Within MACE-MPA-0 (machine-learned potential), S substituting for O (2-fold site) in In2Ge2O7 (Fd-3m) (1 in 28) is found to have a substitution energy of 3.50 eV.
Within r2SCAN meta-GGA, substitutional lead on the indium site (next to 2 Ir) in BaIrIn4 (Pmma, no. 51) (sublattice concentration 1/16) is found to have a substitution energy of 0.71 eV.
Within PET-OMat-S (machine-learned potential), the neutral boron vacancy (next to 2 B, 1 Co and 7 Fe) in Fe5Co3B4 (Cm, no. 8) (36-atom supercell, referenced to the pure elements) is found to have a formation energy of 1.37 eV.
Within MACE-MPA-0 (machine-learned potential), substitutional scandium on the tantalum site in MgTiTa (P4/nmm, no. 129) (sublattice concentration 1/8) is found to have a substitution energy of 0.36 eV.